According to transition-state theory on r²SCAN+rVV10, the reaction Si-N + HF → Si-F + H-N of one molecule with one Si-N bond in a-SiOCN (11 at.% H, Si40O40N18C10H14 supercell) (attack on Si with 2 O, 1 N and 1 C ligands, at one bond of length 1.73 Å selected for a low TS, leaving N bridging 3 Si at 107° and 135° relative to the bond) (remark: not checked against measurements; the glass is a bond-switching model; the highest of 2 saddles; rough, as the saddle's unstable mode wasn't resolved; the attacked bond doesn't fully break; no tunnelling or back reaction) has a decadic logarithm of the kinetic prefactor in s⁻¹ with the zero-point vibrational term at 25 °C of 11.2, a decadic logarithm of the rate coefficient in s⁻¹ for a molecule in the site neighbouring the bond at 400 °C of 6.6, a log10 of the reaction rate per bond in s⁻¹ at 400 °C, in equilibrium with the gas at 1 bar of 4.2, a decadic logarithm of the kinetic prefactor in s⁻¹ with the zero-point vibrational term at 400 °C of 11.6, a decadic logarithm of the rate coefficient in s⁻¹ for a molecule in the site neighbouring the bond at 900 °C of 8.8 and a log10 of the reaction rate per bond in s⁻¹ at 900 °C, in equilibrium with the gas at 1 bar of 4.6.
At the transition-state theory on r²SCAN+rVV10 level, the reaction Si-O + H2 → Si-H + H-O of one molecule with one Si-O bond in BPSG with an atomic ratio B:P:Si = 3:2:14 (modeled as Si28B6P4O75) (representative scissile bond of 1.62 Å, attacked Si center 4-fold coordinated by O, departing O 2-fold by Si with a bond angle of 143°) (remark: not checked against measurements; the glass is a bond-switching model; a higher saddle may lie on the way; no tunnelling or back reaction) shows a decadic logarithm of the kinetic prefactor in s⁻¹ with the zero-point vibrational term at 900 °C of 11.3.
At the transition-state theory on r²SCAN+rVV10 level, the reaction Si-O + NH3 → Si-NH2 + H-O of one molecule with one Si-O bond in Si27C18O45H54 supercell representing low-k OSG (SiCOH) with 2 terminal methyls per 3 Si (one site selected for low final-state energy, d(Si–O) = 1.63 Å, ∠Si–O–Si = 138°, attacked Si with 3 O and 1 C neighbors, leaving O with 2 Si) (remark: not checked against measurements; the glass is a bond-switching model; rough, as the saddle's unstable mode wasn't resolved; no tunnelling or back reaction) shows a decadic logarithm of the kinetic prefactor in s⁻¹ with the zero-point vibrational term at 900 °C of 13.2.
According to transition-state theory on r²SCAN+rVV10, the reaction Si-O + HF → Si-F + H-O of one molecule with one Si-O bond in Si22C22O33H66 supercell representing low-k OSG (SiCOH) with one terminal methyl per Si (at one Si–O–Si linkage of 137°, 1.64 Å breaking bond selected for a low-energy saddle point, target Si bonded to 2 O and 2 C, leaving O to 2 Si) (remark: not checked against measurements; the glass is a bond-switching model; the highest of 2 saddles; no tunnelling or back reaction) has a decadic logarithm of the kinetic prefactor in s⁻¹ with the zero-point vibrational term at 900 °C of 12.2.
According to transition-state theory on r²SCAN+rVV10, the reaction Al-O + H2 → Al-H + H-O of one molecule with one Al-O bond in Al2O3 in non-crystalline form (for cleavage of one 1.83 Å bond chosen for its low transition- and final-state energies, with attack on Al bound to 5 O and the leaving O bridging 3 Al at 118° and 148° to the cleaved bond) (remark: not checked against measurements; a learned potential made the glass; other bonds change too; no tunnelling or back reaction) has a decadic logarithm of the kinetic prefactor in s⁻¹ with the zero-point vibrational term at 25 °C of 12.8, a decadic logarithm of the kinetic prefactor in s⁻¹ with the zero-point vibrational term at 400 °C of 12.6 and a decadic logarithm of the kinetic prefactor in s⁻¹ with the zero-point vibrational term at 900 °C of 12.4.
At the transition-state theory on r²SCAN+rVV10 level, the reaction Hf-O + CH3OH → Hf-OCH3 + H-O of one molecule with one Hf-O bond in HfO2 in non-crystalline form (single 2.4 Å bond chosen for low ETS, 6 O around the attacked Hf and 4 Hf around the leaving O, whose other bonds make 88°, 122° and 132° with this one) (remark: not checked against measurements; a learned potential made the glass; other bonds change too; the attacked bond doesn't fully break; no tunnelling or back reaction) shows a decadic logarithm of the kinetic prefactor in s⁻¹ with the zero-point vibrational term at 25 °C of 14.4, a decadic logarithm of the kinetic prefactor in s⁻¹ with the zero-point vibrational term at 400 °C of 13.6 and a decadic logarithm of the kinetic prefactor in s⁻¹ with the zero-point vibrational term at 900 °C of 13.4.
According to transition-state theory on r²SCAN+rVV10, the reaction Si-OH + HF → Si-F + H2O of one molecule with one Si-OH bond in non-crystalline SiO2 with 1 mol of OH per 6 mol of Si (simulation cell Si36O75H6) (one site selected for low TS energy, d(Si–O) = 1.62 Å, ∠Si–O–H = 118°, attacked Si with 4 O neighbors, leaving O with 1 H and 1 Si) (remark: not checked against measurements; the glass is a bond-switching model; the highest of 2 saddles; no tunnelling or back reaction) has a decadic logarithm of the kinetic prefactor in s⁻¹ with the zero-point vibrational term at 25 °C of 13.3, a decadic logarithm of the rate coefficient in s⁻¹ for a molecule in the site neighbouring the bond at 400 °C of 5.9, a log10 of the reaction rate per bond in s⁻¹ at 400 °C, in equilibrium with the gas at 1 bar of 2.5, a decadic logarithm of the kinetic prefactor in s⁻¹ with the zero-point vibrational term at 400 °C of 12.8, a decadic logarithm of the rate coefficient in s⁻¹ for a molecule in the site neighbouring the bond at 900 °C of 8.7 and a log10 of the reaction rate per bond in s⁻¹ at 900 °C, in equilibrium with the gas at 1 bar of 3.5.
According to transition-state theory on r²SCAN+rVV10, the reaction Si-O + HF → Si-F + H-O of one molecule with one Si-O bond in Si30C10O55H30 model of organosilicate glass (SiCOH) with a methyl-to-silicon ratio of 1:3 (one site selected for low final-state energy, d(Si–O) = 1.63 Å, ∠Si–O–Si = 151°, attacked Si with 3 O and 1 C neighbors, leaving O with 2 Si) (remark: not checked against measurements; the glass is a bond-switching model; no tunnelling or back reaction) has a decadic logarithm of the kinetic prefactor in s⁻¹ with the zero-point vibrational term at 900 °C of 12.9.